Calculated properties

Formula	Space group	Functional	Result
LiBa2ReN4	P21/m	DFT (r2SCAN)	average vibrational frequency of the lithium atoms 422 cm^-1; average vibrational frequency of the barium atoms 100 cm^-1; average vibrational frequency of the rhenium atoms 204 cm^-1; average vibrational frequency of the nitrogen atoms 476 cm^-1
popovite (Cu₅O₂(AsO₄)₂)	-	DFT (r2SCAN)	average vibrational frequency of the copper atoms 192 cm^-1; average vibrational frequency of the arsenic atoms 322 cm^-1; average vibrational frequency of the oxygen atoms 455 cm^-1
MgGeO3	Pbca	DFT (r2SCAN)	average vibrational frequency of the magnesium atoms 321 cm^-1; average vibrational frequency of the germanium atoms 302 cm^-1; average vibrational frequency of the oxygen atoms 487 cm^-1
Sr2MgOsO6	I4/m	DFT (r2SCAN)	average vibrational frequency of the strontium atoms 118 cm^-1; average vibrational frequency of the magnesium atoms 342 cm^-1; average vibrational frequency of the osmium atoms 206 cm^-1; average vibrational frequency of the oxygen atoms 405 cm^-1